Within PET-OMat-S (machine-learned potential), Al4Mn3 in I4/mmm is found to have a V/N of 12.8 Å^3/atom.

U2Hf in P6/mmm was studied in GGA-PBEsol, where its Debye temperature (elastic) equals 288.8 K.